Simulation summary

We ran SevenNet-l3i5 (machine-learned potential) on C1 N3 Nb2 W2 (No. 6) and found that its softest optical mode frequency at q = 0 (negative if unstable) is 104.0 cm⁻¹.